BaGeBr<sub>6</sub> in R-3, No. 148 by rev-vdW-DF2 -> magnetization M 0.0 μ_B/atom
KLa2V3O9 in C2/m by DFT (r2SCAN) -> magnetization M 0.0 μ_B/atom
Ba<sub>5</sub>Ti<sub>3</sub>O<sub>11</sub> in Amm2, No. 38 by DFT (r2SCAN) -> magnetization M 0.0 μ_B/atom
TlTaOI4 in C2 by r2SCAN+rVV10 -> magnetization M 0.0 μ_B/atom
KFeF<sub>4</sub> (potassium tetrafluoroferrate(III)) in Cmcm, No. 63 by DFT (r2SCAN) -> magnetization M 0.0 μ_B/atom
RhSCl in F-43m by r2SCAN+rVV10 -> magnetization M 0.0 μ_B/atom
CePO<sub>4</sub> (cerous phosphate) in C2/m, No. 12 by r2SCAN+U (remark: the magnetic order is undecided) -> magnetization M 0.0 μ_B/atom
Ho<sub>2</sub>Pd<sub>2</sub>Cd in P4/mbm, No. 127 by DFT (r2SCAN) (remark: 4f moments left out) -> magnetization M 0.0 μ_B/atom
Fe2IrTcO8 in Cmm2 by DFT (r2SCAN) -> magnetization M 0.0 μ_B/atom
AlVN<sub>2</sub> in P6<sub>3</sub>/mmc, No. 194 by DFT (r2SCAN) -> magnetization M 0.0 μ_B/atom
Ti3NbCo2 in Fmm2 by DFT-PBE -> magnetization M 0.0 μ_B/atom
NbSBr in Imm2 by r2SCAN+rVV10 -> magnetization M 0.0 μ_B/atom
Ag<sub>2</sub>BiSbSe<sub>4</sub> in R-3m, No. 166 by r2SCAN+rVV10 -> magnetization M 0.0 μ_B/atom
Lu<sub>5</sub>Os<sub>3</sub>Ir<sub>8</sub>B<sub>2</sub> in P-6m2, No. 187 by DFT (r2SCAN) -> magnetization M 0.0 μ_B/atom
Er<sub>2</sub>CoGe<sub>2</sub> in C2/m, No. 12 by DFT (r2SCAN) (remark: 4f moments left out) -> magnetization M 0.0 μ_B/atom
trirutile-type lithium hexafluorogermanate by DFT (r2SCAN) -> magnetization M 0.0 μ_B/atom
NiF<sub>3</sub> (nickel(III) fluoride) in Fd-3m, No. 227 by r2SCAN+U -> magnetization M 0.2 μ_B/atom
Co3TiSe4 in P-4 by r2SCAN+rVV10 -> magnetization M 0.0 μ_B/atom
VCl<sub>2</sub>·2H<sub>2</sub>O in C2/m, No. 12 by r2SCAN+U+rVV10 -> magnetization M 0.0 μ_B/atom
Gd<sub>2</sub>Ru<sub>3</sub>Os<sub>2</sub>Ga<sub>9</sub> in I4/mmm, No. 139 by DFT (r2SCAN) -> magnetization M 0.0 μ_B/atom
Cr<sub>3</sub>AlB<sub>4</sub> in Pmmm, No. 47 by DFT-PBE -> magnetization M 0.0 μ_B/atom
KMgPd<sub>2</sub>H<sub>6</sub> in Fm-3m, No. 225 by DFT (r2SCAN) -> magnetization M 0.0 μ_B/atom
MgTi<sub>2</sub>Sn in P4<sub>2</sub>/mmc, No. 131 by DFT (r2SCAN) -> magnetization M 0.1 μ_B/atom
Sc3Pt5 in Cmmm by DFT-PBE -> magnetization M 0.0 μ_B/atom
Pt<sub>3</sub>B<sub>2</sub> in Pbcn, No. 60 by DFT (r2SCAN) -> magnetization M 0.0 μ_B/atom
NaMnF<sub>3</sub> (sodium trifluoromanganate) in Pna2<sub>1</sub>, No. 33 by r2SCAN+U -> magnetization M 0.0 μ_B/atom
K2NaTlSb2 in Ibam by DFT-PBE -> magnetization M 0.0 μ_B/atom
Sr<sub>2</sub>ScUO<sub>6</sub> in I4/m, No. 87 by DFT-PBE -> magnetization M 0.1 μ_B/atom
triclinic NaCrF<sub>3</sub> by DFT (r2SCAN) -> magnetization M 0.0 μ_B/atom
CaAl<sub>2</sub>ThO<sub>6</sub> in Pmn2<sub>1</sub>, No. 31 by hybrid DFT (HSE06) -> magnetization M 0.0 μ_B/atom
rock-salt CoO in Fm-3m by PBE+U -> magnetization M 0.0 μ_B/atom
LuScNiSi2 in C2/m by DFT (r2SCAN) -> magnetization M 0.1 μ_B/atom